Simulation summary

With DD-PBE0 on HSE06 geometries, we obtain for Ga on Sn's site next to Sb on Sn's site in rutile SnO2 in P42/mnm (charge +1, spin 1/2, about Cs symmetry, nucleus: Sn with 6 O at 2.05 to 2.09 Å, 4.72 Å from the atom with the most spin, mean of 2 alike) (remark: the isotropic part lacks core polarization) an isotropic ¹¹⁹Sn hyperfine coupling a of 18.5 MHz and an axial ¹¹⁹Sn hyperfine coupling b (A∥ = a + 2b) of -1.08 MHz.